Calculations on KSrSbO3 (space group P2_13) (temperature: 300) with Boltzmann equation in PET-MAD, on a structure that the potential relaxed and DFT didn't yield a mean frequency-normalised phonon linewidth at 300 K from MLIP-based Boltzmann transport of 24.19 %.

With Boltzmann equation in PET-OMat, on a structure that the potential relaxed and DFT didn't, we obtain for CsNiO2 (space group Cmce) (temperature: 300) a mean frequency-normalised phonon linewidth at 300 K from MLIP-based Boltzmann transport of 14.27 %.

Calculations on AgReO4 (space group I4_1/a) (temperature: 300) with Boltzmann equation in PET-MAD, on a structure that the potential relaxed and DFT didn't yield a mean frequency-normalised phonon linewidth at 300 K from MLIP-based Boltzmann transport of 8.64 %.

Calculations on CsHgZnBiTe (space group Cmm2) (temperature: 300) with Boltzmann equation in PET-MAD, on a structure that the potential relaxed and DFT didn't yield a mean frequency-normalised phonon linewidth at 300 K from MLIP-based Boltzmann transport of 9.02 %.

With Boltzmann equation in PET-MAD, on a structure that the potential relaxed and DFT didn't, we obtain for Tl3La3Sc4S12 (space group R3) (temperature: 300) a mean frequency-normalised phonon linewidth at 300 K from MLIP-based Boltzmann transport of 29.38 %.

Calculations on Tl2Ag2SiTe4 (space group Fmm2) (temperature: 300) with Boltzmann equation in PET-MAD, on a structure that the potential relaxed and DFT didn't yield a mean frequency-normalised phonon linewidth at 300 K from MLIP-based Boltzmann transport of 27.68 %.

Calculations on CuB6S2 (space group C2/c) (temperature: 300) with Boltzmann equation in PET-MAD, on a structure that the potential relaxed and DFT didn't yield a mean frequency-normalised phonon linewidth at 300 K from MLIP-based Boltzmann transport of 3.33 %, a fractional contribution of the wave-like channel to κph at T = 300 K from the BTE using a machine-learning potential (MLP) of 11.94 %, a proportion of heat-carrying phonon scattering due to 4-phonon interactions at 300 K (Peierls-Boltzmann equation, machine-learning force field) of 7.6 % and a mean free path above which phonons carry half of the heat at 300 K (Boltzmann transport, machine-learned potential) of 7.8 nm.

With Boltzmann equation in PET-MAD, on a structure that the potential relaxed and DFT didn't, we obtain for Ag3Ge2Si3P6 (space group I-43m) (temperature: 300) a mean frequency-normalised phonon linewidth at 300 K from MLIP-based Boltzmann transport of 10.20 %.

With Boltzmann equation in PET-OMat, on a structure that the potential relaxed and DFT didn't, we obtain for Mg4NiO5 (space group R-3m) (temperature: 300) a mean frequency-normalised phonon linewidth at 300 K from MLIP-based Boltzmann transport of 1.11 %, a proportion of heat-carrying phonon scattering due to 4-phonon interactions at 300 K (Peierls-Boltzmann equation, machine-learning force field) of 9.8 % and a mean free path above which phonons carry half of the heat at 300 K (Boltzmann transport, machine-learned potential) of 17.6 nm.

Calculations on ZnMn2WN4 (space group I-4) (temperature: 300) with Boltzmann equation in PET-OMat, on a structure that the potential relaxed and DFT didn't yield a mean frequency-normalised phonon linewidth at 300 K from MLIP-based Boltzmann transport of 1.15 %, a fractional contribution of the wave-like channel to κph at T = 300 K from the BTE using a machine-learning potential (MLP) of 1.11 %, a proportion of heat-carrying phonon scattering due to 4-phonon interactions at 300 K (Peierls-Boltzmann equation, machine-learning force field) of 18.6 % and a mean free path above which phonons carry half of the heat at 300 K (Boltzmann transport, machine-learned potential) of 67.9 nm.

Calculations on KTlCu2O2 (space group P-4m2) (temperature: 300) with Boltzmann equation in PET-MAD, on a structure that the potential relaxed and DFT didn't yield a mean frequency-normalised phonon linewidth at 300 K from MLIP-based Boltzmann transport of 8.10 %.

Calculations on K7LiNi4O8 (space group P1) (temperature: 300) with Boltzmann equation in PET-OMat, on a structure that the potential relaxed and DFT didn't yield a mean frequency-normalised phonon linewidth at 300 K from MLIP-based Boltzmann transport of 23.13 %.

Calculations on Sr3Se8 (space group P2_1/c) (temperature: 300) with Boltzmann equation in PET-MAD, on a structure that the potential relaxed and DFT didn't yield a mean frequency-normalised phonon linewidth at 300 K from MLIP-based Boltzmann transport of 12.39 %.

With Boltzmann equation in PET-MAD, on a structure that the potential relaxed and DFT didn't, we obtain for AgCuO2 (space group P2_1/c) (temperature: 300) a mean frequency-normalised phonon linewidth at 300 K from MLIP-based Boltzmann transport of 1.22 %, a fractional contribution of the wave-like channel to κph at T = 300 K from the BTE using a machine-learning potential (MLP) of 1.74 %, a proportion of heat-carrying phonon scattering due to 4-phonon interactions at 300 K (Peierls-Boltzmann equation, machine-learning force field) of 14.6 % and a mean free path above which phonons carry half of the heat at 300 K (Boltzmann transport, machine-learned potential) of 15.8 nm.

Calculations on MgInTeI (space group R3m) (temperature: 300) with Boltzmann equation in PET-MAD, on a structure that the potential relaxed and DFT didn't yield a mean frequency-normalised phonon linewidth at 300 K from MLIP-based Boltzmann transport of 32.10 %.

Calculations on Na5InSe4 (space group Pbca) (temperature: 300) with Boltzmann equation in PET-MAD, on a structure that the potential relaxed and DFT didn't yield a mean frequency-normalised phonon linewidth at 300 K from MLIP-based Boltzmann transport of 12.51 %.

With Boltzmann equation in PET-MAD, on a structure that the potential relaxed and DFT didn't, we obtain for K2MgBr4 (space group Fd-3m) (temperature: 300) a mean frequency-normalised phonon linewidth at 300 K from MLIP-based Boltzmann transport of 4.64 %.

With Boltzmann equation in PET-MAD, on a structure that the potential relaxed and DFT didn't, we obtain for Ca7Pb6La2Ge6Si3O34 (space group P-6) (temperature: 300) a mean frequency-normalised phonon linewidth at 300 K from MLIP-based Boltzmann transport of 8.47 %.

Calculations on CsKWO2F4 (space group Ama2) (temperature: 300) with Boltzmann equation in PET-MAD, on a structure that the potential relaxed and DFT didn't yield a mean frequency-normalised phonon linewidth at 300 K from MLIP-based Boltzmann transport of 9.00 %.

With Boltzmann equation in PET-MAD, on a structure that the potential relaxed and DFT didn't, we obtain for Tl2Cu2SnSe4 (space group Ibam) (temperature: 300) a mean frequency-normalised phonon linewidth at 300 K from MLIP-based Boltzmann transport of 34.27 %.

Calculations on La3BiO7 (space group Cmcm) (temperature: 300) with Boltzmann equation in PET-MAD, on a structure that the potential relaxed and DFT didn't yield a mean frequency-normalised phonon linewidth at 300 K from MLIP-based Boltzmann transport of 17.40 %.

With Boltzmann equation in PET-MAD, on a structure that the potential relaxed and DFT didn't, we obtain for TlCuO (space group I-4m2) (temperature: 300) a mean frequency-normalised phonon linewidth at 300 K from MLIP-based Boltzmann transport of 11.86 %.

Calculations on AgBaCuSiTe4 (space group I-4) (temperature: 300) with Boltzmann equation in PET-MAD, on a structure that the potential relaxed and DFT didn't yield a mean frequency-normalised phonon linewidth at 300 K from MLIP-based Boltzmann transport of 8.13 %.

Calculations on Cs4CuCdSnAs (space group P2_1/m) (temperature: 300) with Boltzmann equation in PET-MAD, on a structure that the potential relaxed and DFT didn't yield a mean frequency-normalised phonon linewidth at 300 K from MLIP-based Boltzmann transport of 8.52 %.